otherwise clean InP(110), reaction H* + H* → H2(g) (recombinative desorption) at two top atoms that face each other across a trough (In-H and P-H), 1.47 nm² cell by r²SCAN+rVV10 -> Bader charge of the reacting In atom at the transition state 0.95 e, Bader charge of the reacting P atom at the transition state -0.71 e